substrate-free HfO2 film with a thickness of 6 cation layers, cut parallel to the (001) plane of the polar Pca21 crystal, polar axis c, 1×2 cell, with 1 × (O²⁻ added on the positive face and O²⁻ taken off on the negative face) per 52 Å² cell by r²SCAN+rVV10 (remark: not checked against measurements) → mean bond length of O bound to 2 cations (at the polarization's positive face) 1.98 Å, mean Bader charge of O bound to 2 cations (at the polarization's positive face) -1.26 e, mean bond length of O bound to 4 cations (at the polarization's positive face) 2.23 Å, mean Bader charge of O bound to 4 cations (at the polarization's positive face) -1.37 e
TiO2 glass, one H2 molecule, at one cell's lowest site, centred 2.33 Å from the nearest atom of the undisturbed glass, closest contact H to O 2.35 Å, at rest by r²SCAN+rVV10 (remark: a learned potential made the glass) → harmonic wavenumber of the guest with the glass held still (highest mode) 4410 cm-1, harmonic wavenumber of the guest with the glass held still (2nd highest mode) 640 cm-1, harmonic wavenumber of the guest with the glass held still (3rd highest mode) 430 cm-1, harmonic wavenumber of the guest with the glass held still (4th highest mode) 380 cm-1, harmonic wavenumber of the guest with the glass held still (5th highest mode) 270 cm-1, harmonic wavenumber of the guest with the glass held still (6th highest mode) 160 cm-1